Simulation summary

- AgBi$_3$O$_6$ (P2/m, monoclinic): r2SCAN meta-GGA energy offset between the first and second valence bands 0.02 eV
- TlWSbO$_6$ (Ima2, orthorhombic): r2SCAN meta-GGA energy offset between the first and second valence bands 0.00 eV
- BaCaMgBi2 (Cmc21): r2SCAN+rVV10 energy offset between the first and second valence bands 0.30 eV
- BaAgCuSe$_2$ (Cmme, orthorhombic): r2SCAN+rVV10 energy offset between the first and second valence bands 0.73 eV
- TlGa$_2$F$_9$ (P321, trigonal): r2SCAN meta-GGA energy offset between the first and second valence bands 0.00 eV
- Sr$_3$Ga$_{10}$TiO$_{20}$ (C2/m, monoclinic): r2SCAN meta-GGA energy offset between the first and second valence bands 0.05 eV
- InGeNbO6 (P42nm): r2SCAN meta-GGA energy offset between the first and second valence bands 0.27 eV
- AgCuAl$_2$Se$_4$ (I$\bar{4}$2m, tetragonal): r2SCAN meta-GGA energy offset between the first and second valence bands 0.00 eV
- C$_{18}$H$_{15}$Cl$_2$NO$_3$ (P$\bar{1}$, triclinic): r2SCAN+rVV10 energy offset between the first and second valence bands 0.12 eV
- MgScInS$_4$ (Imma, orthorhombic): r2SCAN meta-GGA energy offset between the first and second valence bands 0.00 eV
- SrCr$_2$O$_7$ (strontium dichromate) (P4$_2$/nmc, tetragonal): r2SCAN meta-GGA energy offset between the first and second valence bands 0.00 eV
- CuAl$_3$Se$_5$ (P1, triclinic): r2SCAN meta-GGA energy offset between the first and second valence bands 0.07 eV
- Hf$_2$ON$_2$ (P2$_1$/c, monoclinic): r2SCAN meta-GGA energy offset between the first and second valence bands 0.28 eV
- Li$_2$CaTa$_2$O$_7$ (I4/mmm, tetragonal): r2SCAN meta-GGA energy offset between the first and second valence bands 0.00 eV
- Ba$_2$ZrTe$_2$S$_2$ (I4/mmm, tetragonal): r2SCAN+rVV10 energy offset between the first and second valence bands 0.09 eV
- Ba$_2$TbSbO$_6$ (Fm$\bar{3}$m, cubic): r2SCAN meta-GGA energy offset between the first and second valence bands 0.00 eV
- NaTl$_4$Br$_5$ (Immm, orthorhombic): r2SCAN+rVV10 energy offset between the first and second valence bands 0.20 eV
- Ba4CdRe2O12 (R3m): r2SCAN meta-GGA energy offset between the first and second valence bands 0.00 eV
- Lu$_2$Ge$_2$O$_7$ (lutetium pyrogermanate) (C2/m, monoclinic): r2SCAN meta-GGA energy offset between the first and second valence bands 0.10 eV
- Ga$_4$SnSb$_2$Se (I$\bar{4}$2m, tetragonal): r2SCAN+rVV10 energy offset between the first and second valence bands 0.03 eV
- Zn$_4$Ta$_2$O$_9$ (P$\bar{1}$, triclinic): r2SCAN meta-GGA energy offset between the first and second valence bands 0.10 eV
- Cs$_4$K$_3$NaCl$_8$ (R$\bar{3}$m, rhombohedral): r2SCAN+rVV10 energy offset between the first and second valence bands 0.00 eV
- C$_{20}$H$_{14}$Cl$_2$N$_2$ (P$\bar{1}$, triclinic): r2SCAN+rVV10 energy offset between the first and second valence bands 0.00 eV
- C$_2$H$_3$N$_5$O$_2$ (P2$_1$2$_1$2$_1$, orthorhombic): r2SCAN+rVV10 energy offset between the first and second valence bands 0.00 eV
- Sr$_5$Ge$_2$N$_6$ (C2/c, monoclinic): r2SCAN meta-GGA energy offset between the first and second valence bands 0.00 eV
- K$_2$Ce(PO$_4$)$_2$ (P2$_1$/c, monoclinic): r2SCAN meta-GGA energy offset between the first and second valence bands 0.00 eV
- NaTlB$_2$Br$_8$ (R$\bar{3}$, rhombohedral): r2SCAN+rVV10 energy offset between the first and second valence bands 0.00 eV
- C$_{11}$H$_{11}$N$_5$O$_4$ (P$\bar{1}$, triclinic): r2SCAN+rVV10 energy offset between the first and second valence bands 0.02 eV
- TlBr2 (Pnna): r2SCAN+rVV10 energy offset between the first and second valence bands 0.00 eV
- Ge3SeS2 (P21/m): r2SCAN+rVV10 energy offset between the first and second valence bands 0.19 eV
- AgTe$_3$I (Pmna, orthorhombic): r2SCAN+rVV10 energy offset between the first and second valence bands 0.00 eV
- LiSr$_2$AgO$_4$ (P4/mmm, tetragonal): r2SCAN meta-GGA energy offset between the first and second valence bands 0.18 eV